We ran rigid-ion Morse (force field) on Ge2 O8 Si1 Zr1 (Amm2, orthorhombic) and found that its relative energy E_rel (reference: Pmmm ordering) is -8.232 meV per atom.
When TiAl (Pmmm) (P4/mmm order) is calculated with PET-OMat-S (machine-learned potential), the relative energy E_rel (reference: Pmmm ordering) is -194.0 meV per atom.
We ran RPBE on Sc2In3AlN6 (Fmmm) (Fmmm order with 50% unlike pairs) (remark: doubtful: it includes the strain energy of another functional's geometry) and found that its relative energy E_rel (reference: Pmmm ordering) is -7.053 meV per atom.
We ran PET-OMAD-S (machine-learned potential) on Ta2CN (Pmma) and found that its relative energy E_rel (reference: Pmmm ordering) is -30.02 meV per atom.
We ran PBE on Ti2CdSi (I4/mmm) (remark: doubtful: it includes the strain energy of another functional's geometry) and found that its relative energy E_rel (reference: Pmmm ordering) is 9.323 meV per atom.